Simulation summary

[r²SCAN] single oxygen vacancy with 2 extra H near the amorphous HfO2/amorphous SiO2 heterointerface (model 2), 0.3 Å into the amorphous HfO2 from interface 1 (remark: one site in one model; a lower structure may be missing; the passivant doesn't stay bonded at the defect; includes a wider rearrangement of the stack; an unsure charge correction; not checked against measurements): binding energy (positive if bound) relative to 2 free H atoms (Fermi level at the VBM of amorphous HfO2) = 8.68 eV
[HISS] V_O carrying 2 extra H atoms near the amorphous Al2O3/single-layer MoS2 interface, 1.5 Å into the amorphous Al2O3 from interface 1 (remark: one site in one model; includes a wider rearrangement of the stack; a lower structure may be missing; not checked against measurements): binding energy (positive if bound) relative to 2 free H atoms (charge +2 before and after) = 4.40 eV, binding energy (positive if bound) relative to 2 free H atoms (Fermi level at the CBM of monolayer MoS2) = 4.40 eV
[HSE] V_O with 2 added H near the a-La2O3/a-SiO2 interface, 1.8 Å into the amorphous La2O3 from interface 1 (remark: one site in one model; not checked against measurements): binding energy (positive if bound) relative to 2 free H atoms (charge 0 before and after) = 6.88 eV, binding energy (positive if bound) relative to 2 free H atoms (Fermi level at the CBM of amorphous La2O3) = 6.88 eV
[HISS] an N vacancy with added 2 H near the interface of Al2SiO5 on GaN(0001), 1.5 Å into the GaN from interface 1, the Ga face, (0001), of GaN against Al2SiO5 (remark: one site in one model; its depth differs with its charge; not checked against measurements): binding energy (positive if bound) relative to 2 free H atoms (charge 0 before and after) = 4.76 eV, binding energy (positive if bound) relative to 2 free H atoms (charge -1 before and after) = 4.53 eV, binding energy (positive if bound) relative to 2 free H atoms (Fermi level at the CBM of GaN) = 4.53 eV
[HSE] an O vacancy with added 2 H near the interface of HfSiO4 on Si(001), 0.4 Å into the amorphous HfSiO4 from interface 1, the upper (001) face of Si against HfSiO4 (remark: one site in one model; not checked against measurements): binding energy (positive if bound) relative to 2 free H atoms (charge +1 before and after) = 4.24 eV
[HSE] V_As+2H defect near the interface of Al2O3 on GaAs(001) with an As-terminated surface, 0.7 Å into the GaAs from interface 1, the upper As-terminated (001) face of GaAs against Al2O3 (remark: one site in one model; the defect moves or rebonds away from this site; includes a wider rearrangement of the stack; not checked against measurements): binding energy (positive if bound) relative to 2 free H atoms (charge +1 before and after) = 6.06 eV, binding energy (positive if bound) relative to 2 free H atoms (charge 0 before and after) = 5.12 eV, binding energy (positive if bound) relative to 2 free H atoms (Fermi level at the VBM of GaAs) = 6.04 eV
[r²SCAN] Si vacancy with 2 extra H atoms near the SiO2/Si(001) interface in model 2, 2.7 Å into the Si from interface 1 (remark: one site in one model; includes a wider rearrangement of the stack; not checked against measurements): binding energy (positive if bound) relative to 2 free H atoms (charge 0 before and after) = 6.14 eV, binding energy (positive if bound) relative to 2 free H atoms (Fermi level at the VBM of Si) = 6.14 eV, binding energy (positive if bound) relative to 2 free H atoms (Fermi level at mid-gap of Si) = 6.12 eV, binding energy (positive if bound) relative to 2 free H atoms (Fermi level at the CBM of Si) = 5.74 eV
[HISS] an O vacancy with added 2 H near the interface of amorphous Al2O3 on monolayer WSe2, 1.7 Å into the amorphous Al2O3 from interface 1 (remark: one site in one model; includes a wider rearrangement of the stack; not checked against measurements): binding energy (positive if bound) relative to 2 free H atoms (charge +1 before and after) = 5.24 eV, binding energy (positive if bound) relative to 2 free H atoms (Fermi level at mid-gap of monolayer WSe2) = 4.90 eV
[r²SCAN] V_N–2H complex near the Al2O3/Al0.25Ga0.75N(0001) interface, 1.5 Å into the Al0.25Ga0.75N from interface 1, the Ga face, (0001), of Al0.25Ga0.75N against Al2O3 (remark: one site in one model; the defect moves or rebonds away from this site; its depth differs with its charge; not checked against measurements): binding energy (positive if bound) relative to 2 free H atoms (Fermi level at mid-gap of Al0.25Ga0.75N) = 3.80 eV
[r²SCAN] N-vacancy–2H complex near the interface of a Si3N4 overlayer on Si(001), 2.1 Å into the amorphous Si3N4 from interface 1 (remark: one site in one model; the defect moves or rebonds away from this site; includes a wider rearrangement of the stack; not checked against measurements): binding energy (positive if bound) relative to 2 free H atoms (Fermi level at the VBM of Si) = 5.16 eV, binding energy (positive if bound) relative to 2 free H atoms (Fermi level at mid-gap of Si) = 5.92 eV, binding energy (positive if bound) relative to 2 free H atoms (Fermi level at the CBM of Si) = 6.68 eV
[HSE] O vacancy with added 2 H near the interface of amorphous Al2O3 on ZnO(11-20), 0.5 Å into the ZnO from interface 1 (remark: one site in one model; the passivant doesn't stay bonded at the defect; a nearby site is lower; a lower state of another sort isn't counted; not checked against measurements): binding energy (positive if bound) relative to 2 free H atoms (Fermi level at the VBM of ZnO) = 9.18 eV, binding energy (positive if bound) relative to 2 free H atoms (Fermi level at mid-gap of ZnO) = 6.65 eV
[HSE] Ga vacancy with added 2 H near the interface of Al2O3 on As-terminated In0.5Ga0.5As(001), 5.4 Å into the In0.5Ga0.5As from interface 1, the upper As-terminated (001) face of In0.5Ga0.5As against Al2O3 (remark: one site in one model; not checked against measurements): binding energy (positive if bound) relative to 2 free H atoms (charge -1 before and after) = 5.71 eV
[HISS] V_N–2H complex near the Al2O3/GaN(0001) interface, 4.1 Å into the GaN from interface 1, the Ga face, (0001), of GaN against Al2O3 (remark: one site in one model; not checked against measurements): binding energy (positive if bound) relative to 2 free H atoms (charge +3 before and after) = 5.31 eV, binding energy (positive if bound) relative to 2 free H atoms (charge +2 before and after) = 3.92 eV, binding energy (positive if bound) relative to 2 free H atoms (charge +1 before and after) = 4.53 eV, binding energy (positive if bound) relative to 2 free H atoms (charge 0 before and after) = 4.20 eV, binding energy (positive if bound) relative to 2 free H atoms (charge -1 before and after) = 4.16 eV, binding energy (positive if bound) relative to 2 free H atoms (Fermi level at the VBM of GaN) = 5.31 eV